{"compound": "gas-phase negative ion formation via e⁻ + CF3COF → CF2CFO + F⁻", "system": "parent molecule: trifluoroacetyl fluoride", "method": "r2SCAN-D4//ωB97X-D3(BJ)", "remark": "not checked against measurements", "thermochemical threshold energy at 0 K [eV]": 1.43}
{"compound": "Pca2₁ ZrO2 with 6.25% Yb on cation sites, compensated by vacancies on 1.56% of O sites", "system": "stress-free, single Zr30Yb2O63 special quasirandom structure, lowest-barrier path found without constraints for polarization reversal in 32 formula units", "method": "r2SCAN+rVV10", "remark": "not checked against measurements", "switching barrier [meV per formula unit]": 26.6}